Calculated properties

compound  space group  theory  bulk modulus B_0 [GPa]
SrPd3Li2  P6/mmm  PET-OMat-S (machine-learned potential)  64
RuRhNi2Cu8  I4/mmm  DFT (PBEsol)  196
La2AlLuO6  Pm  MACE-MPA-0 (machine-learned potential)  97
SrPdPO6  P312  SevenNet-0 (machine-learned potential)  100
Ti3V2N4  C2/m  PET-MAD-S 1.6 (machine-learned potential)  250
TiAu6Ag  C2/m  SevenNet-l3i5 (machine-learned potential)  132
MgTaPt6  P4/mmm  r2SCAN meta-GGA  239
HfCo2Ni2Ga3  P-4m2  MACE-MPA-0 (machine-learned potential)  162